{"formula": "Au14InPd", "sg": "Amm2", "case": "neutral Pd-on-Au antisite (Pd(Au)) (site 3 of 7), 32-atom cell, μi = μi(pure element)", "xc": "HSE06 hybrid DFT", "remark": "doubtful: it includes the strain energy of another functional's geometry", "formation enthalpy [eV]": -0.4}
{"formula": "MgSnYb", "sg": "P-62m", "case": "(10-10) surface, 19.5 Å thick", "xc": "HSEsol", "workfunction [eV]": 3.3}
{"formula": "Al2PtSiSr", "sg": "I4mm", "case": "(100) surface, 6.3 Å thick", "xc": "DFT (PBEsol)", "surface energy per unit area [J m⁻²]": 1.2}
{"formula": "F6GaPd", "sg": "P-1", "case": "(010) surface, 11.2 Å thick", "xc": "DFT (PBEsol)", "surface energy per unit area [J m⁻²]": 0.4}
{"formula": "SrBeSbH", "sg": "P3m1", "case": "(11-20) surface, 12.6 Å film", "xc": "DFT-LDA", "remark": "doubtful: it includes the strain energy of another functional's geometry", "surface energy per unit area [J m⁻²]": 0.9}
{"formula": "B1 SSc", "case": "In-on-Sc substitution (In(Sc)), 1 out of 27", "xc": "DFT (PBEsol)", "electronic density of states near the Fermi level (within about 0.4 eV) [states/eV per atom]": 0.477}
{"formula": "Sc3Zn4Si2", "sg": "P31m", "case": "In substituting for Si, 1 in 6", "xc": "r2SCAN meta-GGA", "a-axis lattice constant [Å]": 6.521, "lattice parameter c [Å]": 4.114, "mean dopant-site bond length (CN = 9) [Å]": 2.805, "per-atom volume change ΔV/V0 [%]": 2.569}
{"formula": "Ta7Mo", "sg": "P-1", "case": "neutral Mo-on-Ta antisite (next to 8 Ta), 32-atom cell", "xc": "DFT (PBEsol)", "electronic density of states near the Fermi level (within about 0.4 eV) [states/eV per atom]": 1.165}